Computed values

When cubic Ba2BiTaO6 [Fm-3m] (+1.5% uniaxial strain along [001], other dimensions held) is calculated with PBE, the hole conductivity effective mass (directional harmonic mean) is 0.372 m₀, the energy relative to the unstrained structure is 2.430 meV/atom and the σ (uniaxial, tension positive) is 3.430 GPa.
We ran PW91 on SiPb [I4̄m2] and found that its density of states within about 0.2 eV of the Fermi energy is 0.491 states/eV per atom and its mean magnitude of the group velocity on the Fermi surface is 11.59 10⁵ m/s.
When ordered CdSe₀.₅S₀.₅ [P4̄m2] (-1% uniaxial strain along [100]) is calculated with Stillinger-Weber (force field), the V/N is 26.1 A^3/atom.
We ran PBE on HfW₂MoN₄ [P3̄m1] and found that its density of states within about 0.2 eV of the Fermi energy is 0.352 states/eV per atom.
When ordered Ge₀.₂₅Si₀.₇₅O₂ [C2] (at 16 GPa) is calculated with PBEsol, the lowest zone-centre optic mode frequency (negative when imaginary) is 85.62 cm-1.
When cubic SrTiO₃ [Pm3̄m] (+1% uniaxial strain along [110]) is calculated with PBE, the calculated energy gap is 1.80 eV. As measured, unstrained SrTiO3 (cubic perovskite, Pm-3m) has a band gap of 3.2 eV.
When ordered SnZr₀.₅Ti₀.₅O₃ [Pmm2] is calculated with r²SCAN (remark: doubtful), the effective mass of electrons is 0.55 m₀.
We ran RPBE on Ba₂Ag₂CSe [P6̄m2] (at 1.5 GPa) and found that its calculated energy gap is 0.00 eV.